Ca<sub>2</sub>Nb<sub>2</sub>O<sub>7</sub>(110) covered by CdF<sub>2</sub>(110)
functional: r²SCAN+rVV10 with HSE06 band edges
valence offset (film less substrate): -2.98 eV
conduction offset (film less substrate): -0.682 eV

ZnSe(110) on a CuGaSe<sub>2</sub>(110) substrate
functional: r²SCAN+rVV10
work of separation: 1.07 J/m²
shortest distance across: 2.38 Å
interface dipole: -0.155 eV

Ge<sub>0.8125</sub>Si<sub>0.1875</sub>/Ge<sub>0.6875</sub>Si<sub>0.3125</sub> heterojunction on a (001) Si<sub>0.5</sub>Ge<sub>0.5</sub> substrate
functional: HSE06 with spin–orbit coupling
electron barrier from the first layer into the second: -0.0512 eV
hole barrier from the first layer into the second: 0.130 eV
theoretical first layer's gap: 0.812 eV
theoretical second layer's gap: 0.892 eV

Au(110)/InN(11-20)
functional: r²SCAN+rVV10 with HSE06 band edges
remark: this method failed a lab check: a barrier's change between two metals on one substrate
electron barrier: -0.510 eV
hole barrier: 1.19 eV